Compound  Symmetry  Case  Method  Remark  Result
Li8GeO6  R-3  +1.6% biaxial strain in the (0001) plane  GLLB-SC  doubtful  hole effective mass (harmonic mean over directions) 1.603 m_e
monoclinic Si<sub>2</sub>GeN<sub>4</sub>  P2<sub>1</sub>/m  +2.4% biaxial strain in (100), no Poisson relaxation  GFN1-xTB (tight binding)  -  electron effective mass 0.88 m_e
PbGeSSe  Pmc21  -1.5% biaxial strain in the (010) plane  PBEsol  -  atomic volume 23 Å³/atom
trigonal Zn<sub>2</sub>CdS<sub>3</sub>  P3m1  -3.6% [1-100] uniaxial strain  r2SCAN  -  hole effective mass (harmonic mean over directions) 0.579 m_e; E(ε) − E(0) 6.646 meV atom⁻¹; σ (uniaxial, tension positive) -2.622 GPa